DFT results

Q: What does r2SCAN-D4//ωB97X-D3(BJ) give for the gas-phase ion-pair formation e⁻ + ZnEt(iBu) → Zn(iBu)⁺ + C2H5⁻ + e⁻ (remark: not checked against measurements)?
A: The minimum energy thermochemically required for the reaction at 0 K is 9.85 eV.

Q: What does r2SCAN-D4/SMD//B3LYP-D4 give for the reaction of H3PO4 with GaF2(H2O)–OGa(OH)2(H2O) (model compound for Ga2O3) that cleaves the Ga–O linkage in aqueous solution (1 M etchant, 3 more waters treated explicitly, bond from the metal to the incoming group forms first) (remark: this method missed its lab check; includes the metal's uptake of water; the metal may hold too few waters; forms with a further bridge, which can be much lower, were left out)?
A: The ΔG(separated reactants → product complex) at 25 °C is -32.5 kJ/mol.

Q: What does rev-vdW-DF2//r2SCAN+rVV10 give for the reaction HBr(g) → HBr(surface, split or whole) on HBr-adsorbed rutile TiO2(110) (surface density 2.6 HBr nm⁻², no preadsorbed species) (lateral cell area of 1.15 nm²) (remark: not checked against measurements; sensitive to the slab's thickness)?
A: The coverage-averaged reaction energy, 0 → this coverage is -1.23 eV and the average reaction energy from 1.7 per nm² to this coverage is -1.02 eV.

Q: What does HSE06 give for a vacancy of Al in θ-Al2O3 in C2/m (charge -1, spin 1, on the Al site with 4 O at a mean 1.77 Å, about C2h symmetry, nucleus: Al with 4 O at 1.75 to 1.80 Å, 3.12 Å from the atom with the most spin, mean of 4 alike) (remark: the isotropic part lacks core polarization)?
A: The isotropic ²⁷Al HFCC is -0.54 MHz and the ²⁷Al anisotropic hyperfine constant b (A∥ = a + 2b) is 0.29 MHz.

Q: What does r2SCAN give for a Ga atom (neighbours O at 1.82, 1.85 and 1.86 Å; H at 1.67 Å; nearest metal Ga at 3.07 Å; 1.67 Å from the defect) at an O vacancy holding one H (charge 0; as H on metal; the missing O was bonded to 3 Ga; nearest metals Ga at 1.8 Å, Ga at 1.9 Å, Ga at 2.8 Å, Ga at 2.9 Å and Zn at 3.4 Å) in gallium zinc oxide (amorphous, 5 Ga per 1 Zn) (remark: not checked against measurements; a learned potential made the glass; the structure isn't a minimum in HSE06; this method's Ga and In couplings were 30 to 70% too small in two measured radicals; the isotropic part lacks core polarization; this form is never the stable one in HSE06)?
A: The A_iso(⁶⁹Ga) is 365 MHz, the gallium-69 principal hyperfine value of least magnitude is 341 MHz, the principal ⁶⁹Ga HFCC (middle in magnitude) is 343 MHz and the largest-magnitude principal component of the gallium-69 hyperfine interaction is 412 MHz.

Q: What does TASK on r2SCAN geometries give for heavily doped InGaZnO4 (R3m) in which 3.1×10²¹ silicon atoms per cm³ replace 25% of the gallium atoms (ordered uncharged dopants in a crystal with separate gallium and zinc layers, r2SCAN-optimized lattice of the undoped material, spin-orbit effects ignored) (remark: the same calculation in HSE06 missed its lab check)?
A: The calculated ΔEg on doping (host-like band edges) is -0.062 eV.

Q: What does PBEsol on r2SCAN+rVV10 geometries give for a free-standing (001) slab of polar orthorhombic (Pca21) HfO2 with 6 cation layers ([001] polar axis, 1×2 in-plane supercell, 1 extra O²⁻ on the positive surface and 1 missing from the negative surface per 52 Å²) (remark: not checked against measurements)?
A: The surface energy σ (mean of both faces) is 1.93 J/m², the energy above the bulk monoclinic (P21/c) polymorph is 585.7 meV per cation, the bulk energy difference ΔE, parent phase minus monoclinic (P21/c) phase is 60.0 meV per cation and the vacuum level offset ΔE_vac (positive polar face minus negative polar face) is -0.48 eV.

Q: What does transition-state theory on HSE06-D3(BJ)//r2SCAN+rVV10 give for the reaction O-[C6H15Si]* + Hf(NMe2)4 → O-Hf(NMe2)3* + [C6H15Si]NMe2 (Hf(NMe2)4 = tetrakis(dimethylamido)hafnium) at a full inhibitor layer of butyl(dimethylamino)dimethylsilane (bound by SiMe2(nBu)(NMe2) + H* → SiC6H15* + C2H7N; 2.1 per nm²) on a-SiO2 (4.1 OH/nm²) (surface cell area 1.45 nm², p = 10 Pa) (remark: not checked against measurements; from a constrained structure, not a true saddle; one patch of a glass that a learned potential made; the separated products may be too high; the slab has a lower form; the true top may be higher; with estimated vibrations)?
A: The log10(net TOF / s⁻¹) at 150 °C, without competing reactions is -19.9, the log10(net TOF / s⁻¹) at 250 °C, without competing reactions is -17.1 and the log10(net TOF / s⁻¹) at 350 °C, without competing reactions is -15.2.

Task: estimate the HSE06 (relaxed in HSE06) result for one Cl atom replacing one O atom in amorphous In-Zn oxide (In:Zn atomic ratio 5:1) (remark: a learned potential made the glass; not checked against measurements; some sites trap no further electrons; some of its traps are shallow in r2SCAN, and may ionise in a larger cell).
Answer: site-to-site variation (standard deviation) of the +1/-1 defect level 0.23 eV

Task: estimate the r2SCAN+rVV10 result for P42/nmc-phase HfO2 with 12.5% Gd and 6.25% Ti cation substitution, compensated by vacancies on 3.12% of the O sites (zero stress, one Hf26Gd4Ti2O62 special quasirandom structure (SQS)) (remark: this method missed its lab check; the tetragonal cell is distorted, and is tetragonal only on average; nearer to cubic than to tetragonal).
Answer: mean static dielectric constant at fixed strain 23.6, smallest principal component of the clamped static dielectric tensor 20.5, intermediate principal static dielectric constant at constant strain 24.8 and ε_max^S (static, largest principal value) 25.6

Task: estimate the RPBE//r2SCAN+rVV10 result for the reaction Cl* + H* → HCl(g) (recombinative desorption) at neighbouring atoms of two dimers in one row (Si-Cl and Si-H) on otherwise bare Si(001)-(2×1) strained −1.5% in plane (2.29 nm² slab cell) (remark: not checked against measurements; a state with two lone dangling bonds may have a lower, spin-polarized form).
Answer: reaction energy to the separated products 1.94 eV

Q: What does scalar-relativistic CCSD(T) give for the Be–Zr pair (neutral atoms, isolated) (lowest state found, impact parameter b = 0, vs. Ecm) (remark: not checked against measurements)?
A: The minimum interatomic separation R_min in a collision at 1000 eV is 0.3495 Å and the minimum interatomic separation R_min in a collision at 3000 eV is 0.206 Å.

Task: estimate the LC-ωPBE-D3(BJ)/SMD//B3LYP-D4 with no outer waters result for the aqueous conversion of [Hg(C3H4N2)(H2O)5]²⁺ (distorted octahedral, singlet, ligand bound by 1 ring N, protonated at ring N) to [Hg(C3H4N2)(H2O)]²⁺ (linear, singlet, ligand bound by 1 ring N, protonated at ring N) (balanced by liquid water; ligand, in any protonation state: imidazole) (remark: not checked against measurements).
Answer: Gibbs energy change under standard-state conditions at 25 °C -6.1 kJ/mol

Task: estimate the DD-PBE0 on HSE06 geometries result for a N-on-Ga antisite in GaN (gallium(III) nitride) (charge +3, spin 1/2, about Cs symmetry, nucleus: Ga with 4 N at 1.93 to 1.97 Å, 4.96 Å from the atom with the most spin).
Answer: ⁶⁹Ga nuclear quadrupole coupling eQV_zz/h 12.1 MHz and N↑ − N↓ in the atom's Voronoi cell 0.000 electrons

Task: estimate the ωB97M(2)//PBE0-D3(BJ) result for the gas-phase reaction CH3NNH → CH3NN + H (remark: not checked against measurements).
Answer: molar reaction enthalpy at 298 K 270.8 kJ/mol

Q: What does r2SCAN+rVV10 give for magnesium substituting for aluminum at the 180-degree domain wall on (10-10) in wurtzite AlN (zigzag IDB* kept flat while moving past a defect of charge -1, one per 94 Å² of wall, crystal biaxially strained by +4% in the basal plane) (remark: not checked against measurements; uncorrected for its images' field, which can attract the wall)?
A: The easier-direction activation barrier for a domain-wall step across the defect is 1.855 eV, the energy barrier for the domain wall to step through the defect in the harder direction is 2.066 eV, the overall activation energy for the domain wall to cross the defect, easier direction is 2.156 eV and the overall barrier to wall passage through the defect, higher-barrier direction is 2.168 eV.